First-principles data

RbScCr₂O₈ (No. 62)
functional: r2SCAN + SOC
magnitude of the valence-band spin splitting: 0.00 meV
valence-band spin-splitting strength αv: 0.00 eV Å
CB spin splitting: 0.00 meV
conduction-band spin-splitting coefficient α: 0.00 eV Å

YSc₃Pd₂ (No. 26)
functional: DFT (r2SCAN)
formation energy from the elements: -0.64 eV atom⁻¹

BaCd₂(AsO₄)₂ (No. 148)
functional: DFT (r2SCAN)
effective mass of conduction electrons within the a–b plane: 0.34 m_0
electron mass parallel to the c-axis: 0.43 m_0

KPdPaTe₃ (No. 63)
functional: r2SCAN + SOC
magnitude of the valence-band spin splitting: 0.00 meV
valence-band spin-splitting strength αv: 0.00 eV Å
CB spin splitting: 0.00 meV
conduction-band spin-splitting coefficient α: 0.00 eV Å

ZrCuGe (P4/nmm)
functional: DFT (r2SCAN)
remark: metallic, and in good metals electrons carry most of the heat
κel at 300 K from the Wiedemann–Franz relation: 51 W/(m·K)
K/G: 1.73
longitudinal sound velocity vL: 5.75 km/s
S-wave velocity VS: 3.29 km/s
mean sound speed: 3.65 km/s
θD: 429 K
minimum phonon thermal conductivity: 1.1 W/(m·K)

K₈Cr₄UO₁₈(NO₃)₂ (No. 2)
functional: DFT (r2SCAN)
number of 3p electrons per potassium atom in filled states: 6.0
normalized first moment of the occupied K 3p projected density of states about the VBM: -11.15 eV
number of 3d electrons per chromium atom in filled states: 3.9
normalized first moment of the occupied Cr 3d projected density of states about the VBM: -3.67 eV
number of 6d electrons per uranium atom in filled states: 1.7
normalized first moment of the occupied U 6d projected density of states about the VBM: -3.28 eV

Cs2LiCo(CN)6 (Fm-3m)
functional: hybrid DFT (HSE06)
calculated lowest direct bandgap: 6.84 eV
calculated energy gap including spin-orbit interaction: 6.74 eV

SrBi7Ti6O24 (P1)
functional: DFT (r2SCAN)
number of 2p electrons per oxygen atom in filled states: 4.9
normalized first moment of the occupied O 2p projected density of states about the VBM: -2.61 eV

Y2PdAg6 (C2/m)
functional: DFT (r2SCAN)
number of 4d electrons per yttrium atom in filled states: 2.2
occupied Y 4d band centre relative to EF: -2.57 eV
number of 4d electrons per palladium atom in filled states: 9.4
occupied Pd 4d band centre relative to EF: -3.41 eV
number of 4d electrons per silver atom in filled states: 9.8
occupied Ag 4d band centre relative to EF: -5.06 eV

TlSnBr₅ (No. 15)
functional: r2SCAN+rVV10
average volume per atom: 33.2 Å³ per atom

Sr₂CeCu₂S₅ (No. 12)
functional: hybrid DFT (HSE06)
calculated lowest direct bandgap: 1.55 eV
calculated energy gap including spin-orbit interaction: 1.21 eV
calculated Eg^dir (with SOC): 1.47 eV

Rb₄Au₃Cd (No. 25)
functional: DFT (r2SCAN)
formation energy from the elements: -0.27 eV atom⁻¹